compound & space group & theory & g(E$_F$) [per eV per atom] \\
\hline
Ba2Pd4SnBi3 & P-4m2 & r²SCAN+rVV10 & 0.53 \\
Ta$_6$NbAl intermetallic & Pm$\bar{3}$, No. 200 & r2SCAN & 0.76 \\
nickel platinum antimonide NiPtSb$_4$ & P2/m, No. 10 & r2SCAN & 0.33 \\
V$_3$Mn intermetallic & Pm$\bar{3}$n, No. 223 & r2SCAN & 1.05 \\
strontium magnesium germanide SrMgGe & P4/nmm, No. 129 & r2SCAN & 0.019 \\
La$_{12}$Fe$_2$In$_3$ intermetallic & I4/mmm, No. 139 & r2SCAN & 0.90 \\
ZrFe3 & P63/mmc & r2SCAN & 0.50 \\
Li$_3$AuHg$_2$In$_3$ intermetallic & P$\bar{6}$2m, No. 189 & r2SCAN & 0.37 \\
lanthanum platinum boride LaPt$_3$B & Imma, No. 74 & r2SCAN & 0.57 \\
Sr3Au4Zn2Al2 & P-3m1 & r2SCAN & 0.52 \\
FeIr$_2$ intermetallic & P$\bar{3}$m1, No. 164 & r2SCAN & 1.10 \\
CaIn2Sb2 & P63/mmc & r²SCAN+rVV10 & 0.033 \\
strontium palladium zinc antimonide Sr$_2$Pd$_4$ZnSb$_3$ & P$\bar{4}$m2, No. 115 & r2SCAN & 0.40 \\
AgSb$_2$TeSe$_3$ & R$\bar{3}$m, No. 166 & r²SCAN+rVV10 & 0.43 \\
AgAl2 & P3m1 & r2SCAN & 0.29 \\
MoRhPt intermetallic & I4mm, No. 107 & r2SCAN & 0.71 \\
YZn$_2$ intermetallic & Fd$\bar{3}$m, No. 227 & r2SCAN & 0.52 \\
strontium titanium ruthenium oxide Sr$_2$TiRuO$_6$ & I4/m, No. 87 & r2SCAN & 0.20 \\
rhodium iridium oxide RhIrO$_4$ & I4$_1$md, No. 109 & r2SCAN & 0.54 \\
SrFe$_2$Ga$_9$ intermetallic & P6/mmm, No. 191 & r2SCAN & 0.13 \\
Lu3Cu4Ge4 & Immm & r2SCAN & 0.18 \\
NiAu$_3$ intermetallic & I4/mmm, No. 139 & r2SCAN & 0.59 \\
Cu2ZnGeTe3S & Cm & r²SCAN+rVV10 & 0.013 \\
Rh2ZnSn4 & R-3m & r2SCAN & 0.37 \\